1. DyAl3 (P63/mmc): r2SCAN resistivity at 300 K with current parallel to a 15 micro-ohm cm, c-axis resistivity at 300 K 10 micro-ohm cm